the gas-phase reaction Al(iPr-amd)I2 → Al(CH3)I2 + CH3CH(CH3)NCNCH(CH3)CH3, iPr-amd: N,N'-diisopropylacetamidinate by rev-vdW-DF2//PBE0-D3(BJ) (remark: the same calculation in ωB97M-V missed its lab check on main-group barriers; the saddle lies below the separated products; a bond opens before this saddle, over an unknown barrier) -> ΔH‡(298 K), single step 228.7 kJ mol⁻¹
gas-phase reaction Al(OEt)3 + NH3 → Al(NH2)(OEt)2 + EtOH by PBE0-D3(BJ) (remark: not checked against measurements; the saddle lies below the separated products; the reactants first form a complex; the barrier from the reactants' complex may be much higher) -> apparent enthalpy barrier of the single step at 298 K, relative to infinitely separated reactants -45.5 kJ mol⁻¹, entropic term ΔS‡ of the one-step barrier at 298 K and 1 bar, measured from separated reactants -162 J/(mol K)